First-principles data

We ran r2SCAN+rVV10 on nickel thiophosphate (C2/m) (temperature: 600 K) and found that its frequency at which the normalised accumulated lattice thermal conductivity for 100 nm crystallites reaches 50% is 69 cm-1 and its frequency at which the normalised accumulated lattice thermal conductivity for 100 nm crystallites reaches 90% is 128 cm-1. When holes in Ba4BiAsO (I4mm) is calculated with HSE06 + spin-orbit coupling, the Seebeck coefficient α for a doping density of 1e+18/cm³ at room temperature is 357 μV K⁻¹, the Seebeck coefficient α for a doping density of 1e+19/cm³ at room temperature is 175 μV K⁻¹, the Seebeck coefficient α for a doping density of 1e+20/cm³ at room temperature is 58 μV K⁻¹ and the Seebeck coefficient α for a doping density of 1e+21/cm³ at room temperature is 15 μV K⁻¹. We ran r²SCAN on AgZn2AlSe4 (I-42m) (at 300 K) and found that its cubic anharmonic force as a percentage of the harmonic force at classical thermal displacements is 21, its 100 × τ_4ph⁻¹/τ_total⁻¹ for heat-carrying modes is 21 and its off-diagonal contribution to lattice thermal conductivity in percent is 3. When nadorite (PbSbO2Cl) is calculated with r²SCAN, the hull distance is 0.0 meV/atom, the cohesion energy is 3.92 eV/atom, the mass density is 6.93 g/cm3 and the formation energy with SOC is -1.378 eV/atom. Experiment gives it a density of 7.06 g/cm³ (nadorite, single crystal, calculated from X-ray cell).